{"compound": "β-Ga2O3 (010) surface without adsorbates", "system": "surface Ga atom (bonded to 4 O; 0.7 Å below the adsorbate-free surface's top heavy atom) beside reacted H2 (split into H (on Ga) and H (on O)), surface coverage 0.73 nm⁻²", "method": "r2SCAN ΔSCF on r2SCAN+rVV10 geometries", "remark": "its lab check passed, but had no case like this; the surface is metastable, as it has a lower form; its calibration, in a metal, may not carry over; other products may be lower", "Ga 2p3/2 core-level binding energy (CLBE, from the surface's pre-adsorption vacuum level, aligned to one measured peak) [eV]": 1124.05}
{"compound": "bare (10-10) face of GaN", "system": "surface Ga atom (bonded to 3 N, and to F of the adsorbate; 0.2 Å above the adsorbate-free surface's top heavy atom; one of 3 alike) beside reacted NF3 (split into N2 (with N from the slab, on Ga) and 3 × F (on Ga)), surface coverage 1.01 nm⁻²", "method": "r2SCAN ΔSCF on r2SCAN+rVV10 geometries", "remark": "its lab check passed, but had no case like this; its calibration, in a metal, may not carry over; other products may be lower", "Ga 2p3/2 core-level binding energy (CLBE, from the surface's pre-adsorption vacuum level, aligned to one measured peak) [eV]": 1122.39}